Task: estimate the r2SCAN+rVV10 result for LaMg3Ir (P21/m).
Answer: bulk modulus B 54 GPa

Q: What does HSE give for KCd4Ga5S12 (P1, #1)?
A: The computed band gap is 3.16 eV.

Q: What does r²SCAN give for Sr7AgRu8F48 (P-1, #2)?
A: The shear modulus G is 21 GPa and the Young's modulus E is 55 GPa.

Task: estimate the r2SCAN+rVV10 result for CuGePSe (R3m, #160).
Answer: density 5.08 g/cm³, energy above the convex hull of competing phases 24 meV/atom, atomisation energy per atom 3.80 eV atom⁻¹ and density of states at the Fermi level 0.12 per eV per atom

Task: estimate the r²SCAN result for a neutral indium monovacancy (VIn) in KInTe2 (I4/mcm, #140) (at the In-rich extreme).
Answer: E_form 3.37 eV

Task: estimate the HSE result for CuZr3(P2O7)4 (P1, #1).
Answer: computed band gap 0.77 eV

Q: What does r²SCAN give for Fe2BeSi (111) (I4/mmm, #139)?
A: The surface energy is 2.38 J m-2.

Task: estimate the r²SCAN result for Li3Ga2 (0001) (R-3m, #166) (remark: on (0001), next to Li).
Answer: energy barrier for H2 dissociation from the molecularly adsorbed state (r²SCAN) 0.24 eV, energy barrier for dissociating gaseous H2 on the surface (r²SCAN) 0.143 eV and TS energy for H2 bond scission calculated with the r2SCAN meta-GGA 0.14 eV